DFT results

Crystal; Symmetry; System; Method; Remark; Surface energy per unit area [J m⁻²]
TiNb; P4/mmm; (110) surface, 7.2 Å film; SOGGA; -; 2.31
Ta3TiC2Sn2; P3m1; (11-20)-oriented surface, 6.4 Å thick; r2SCAN meta-GGA; -; 2.07
KTlCu2Cl4; I222; (010)-oriented surface, 14.7 Å thick; PET-OMat-S (machine-learned potential); -; 0.12
LaBiO2Te; I4mm; (100)-oriented surface, 4.0 Å thick; HSE03; doubtful: it includes the strain energy of another functional's geometry; 0.54
Ba2BiSbO6; C2/m; (010)-oriented surface, 6.0 Å thick; r2SCAN+D4; doubtful: it includes the strain energy of another functional's geometry; 0.88
ordered Hf0.5Zr0.5NbSi; I4mm; (100)-oriented surface, 3.8 Å thick; vdW-DF3-opt1; doubtful: it includes the strain energy of another functional's geometry; 2.53
Ni7Al; I4/mmm; (100)-oriented surface, 3.5 Å thick; PET-OMat-S (machine-learned potential); -; 2.28
YRhZn; P-62m; (10-10)-oriented surface, 12.2 Å thick; r2SCAN+rVV10; -; 1.66
Y3PdIn2Al3; P-62m; (10-10) surface, 18.5 Å film; r2SCAN+SOC; doubtful: it includes the strain energy of another functional's geometry; 1.22
NbAu; Cmme; (100)-oriented surface, 7.2 Å thick; r2SCAN meta-GGA; -; 1.81
Au3AgSn2; Cmcm; (010) surface, 7.6 Å film; HSE06 hybrid DFT; doubtful: it includes the strain energy of another functional's geometry; 0.66
Rb2Se5; C2/m; (010)-oriented surface, 8.5 Å thick; WC; -; 0.26
Sc6Ge2PTe3; C2/m; (010)-oriented surface, 11.8 Å thick; r2SCAN meta-GGA; -; 1.26
YPdZn; P-62m; (10-10)-oriented surface, 18.7 Å thick; vdW-DF3-opt2; doubtful: it includes the strain energy of another functional's geometry; 1.51
TiNiAl2; P4/mmm; (110)-oriented surface, 6.0 Å thick; DFT (PBEsol); -; 1.95
CaMgTaN3; P21/m; (001)-oriented surface, 7.7 Å thick; HSE06 hybrid DFT; -; 1.78